At the LDA level, a 4-layer stack of InSe in AbbA CaaC AccA CbbC stacking (sites lettered from the bottom, anions in capitals) (remark: not checked against measurements) shows a spacing between the facing atomic planes of layers 1 and 2 (from the bottom) of 2.876 Å, a spacing between the facing atomic planes of layers 2 and 3 (from the bottom) of 2.954 Å and a spacing between the facing atomic planes of layers 3 and 4 (from the bottom) of 2.876 Å. According to optB86b-vdW, a 5-layer stack of WSe2 in AbA CaC BcB CaC AcA stacking (sites lettered from the bottom, anions in capitals) (remark: not checked against measurements) has a spacing between the facing atomic planes of layers 1 and 2 (from the bottom) of 3.198 Å, a spacing between the facing atomic planes of layers 2 and 3 (from the bottom) of 3.199 Å, a spacing between the facing atomic planes of layers 3 and 4 (from the bottom) of 3.199 Å and a spacing between the facing atomic planes of layers 4 and 5 (from the bottom) of 3.187 Å. According to rev-vdW-DF2, a 5-monolayer-thick MoS2 film stacked AbA/BcB/AbA/CaC/AcA from bottom to top (registry given bottom first, anions in caps) (remark: not checked against measurements) has a spacing between the facing atomic planes of layers 1 and 2 (from the bottom) of 3.018 Å, a spacing between the facing atomic planes of layers 2 and 3 (from the bottom) of 3.016 Å, a spacing between the facing atomic planes of layers 3 and 4 (from the bottom) of 3.017 Å and a spacing between the facing atomic planes of layers 4 and 5 (from the bottom) of 3.042 Å. According to r2SCAN+rVV10, a three-layer MoSe2/WSe2/MoSe2 vdW heterostack with stacking order AbA-BcB-AbA (atomic planes listed from the bottom, A/B/C for anions, layers strained to share one in-plane unit cell) (remark: not checked against measurements) has a spacing between the facing atomic planes of layers 1 and 2 (from the bottom) of 3.270 Å and a spacing between the facing atomic planes of layers 2 and 3 (from the bottom) of 3.270 Å. At the r2SCAN+rVV10 level, parallel-stacked 5-layer MoSe2 with an AbA BcB AbA BcB AbA sequence (registry given bottom first, anions in caps) shows a spacing between the facing atomic planes of layers 1 and 2 (from the bottom) of 3.252 Å, a spacing between the facing atomic planes of layers 2 and 3 (from the bottom) of 3.246 Å, a spacing between the facing atomic planes of layers 3 and 4 (from the bottom) of 3.246 Å and a spacing between the facing atomic planes of layers 4 and 5 (from the bottom) of 3.252 Å. According to optB86b-vdW, WS2 (4 layers, stacked AbA BcB AbA BaB) (registry given bottom first, anions in caps) (remark: not checked against measurements) has a spacing between the facing atomic planes of layers 1 and 2 (from the bottom) of 3.066 Å, a spacing between the facing atomic planes of layers 2 and 3 (from the bottom) of 3.064 Å and a spacing between the facing atomic planes of layers 3 and 4 (from the bottom) of 3.074 Å. According to rev-vdW-DF2, a 5-layer stack of BN in Ab Bc Cb Ac Cb stacking (sites lettered from the bottom, anions in capitals) (remark: not checked against measurements) has a spacing between the facing atomic planes of layers 1 and 2 (from the bottom) of 3.273 Å, a spacing between the facing atomic planes of layers 2 and 3 (from the bottom) of 3.279 Å, a spacing between the facing atomic planes of layers 3 and 4 (from the bottom) of 3.259 Å and a spacing between the facing atomic planes of layers 4 and 5 (from the bottom) of 3.269 Å. According to optB86b-vdW, a 4-layer stack of H-MoTe2 in AbA BcB AbA BcB stacking (sites lettered from the bottom, anions in capitals) (remark: not checked against measurements) has a spacing between the facing atomic planes of layers 1 and 2 (from the bottom) of 3.445 Å, a spacing between the facing atomic planes of layers 2 and 3 (from the bottom) of 3.451 Å and a spacing between the facing atomic planes of layers 3 and 4 (from the bottom) of 3.449 Å.